First-principles data

We ran r2SCAN+rVV10 shifted to the HSE06 gap on Ca₂TeBr₂ (space group P3̄m1, No. 164) and found that its no(589 nm) is 2.14 and its index of refraction along c at a wavelength of 589 nm is 2.09.
We ran r2SCAN shifted to the HSE06 gap on RbZnBP₂O₈ (space group P1̄, No. 2) and found that its index of refraction at 589 nm for light polarized 4° from the c-axis is 1.56, its refractive index at 589 nm in a direction 17° from the a axis is 1.56 and its refractive index at 589 nm nearly normal to the ac plane is 1.57.
We ran r2SCAN+rVV10 shifted to the HSE06 gap on Pb₂HfS₄ (space group Pbam, No. 55) and found that its refractive index na at 589 nm is 3.84, its b-axis refractive index at 589 nm is 3.29 and its index of refraction along c at a wavelength of 589 nm is 3.49.
When Ba(IO₃)₂ (barium iodate) (space group C2/c, No. 15) is calculated with r2SCAN shifted to the HSE06 gap, the b-axis refractive index at 589 nm is 1.84, the index of refraction at 589 nm for light polarized 20° from the c-axis is 1.89 and the refractive index at 589 nm in a direction 59° from the a axis is 1.98.